Compound; System; Method; Remark; Transition level above valence band of amorphous Si3N4 (0/-1) [eV]
Si dangling bond (backed by three N) near the interface of SiO2 on Si3N4 (model 2); depth in a-Si3N4 = 5.4 Å, relative to interface 1; r2SCAN meta-GGA; "one site in one model; a metastable level in HSE06; the defect moves or rebonds away from this site; the same calculation in HSE06 missed its lab check"; 0.68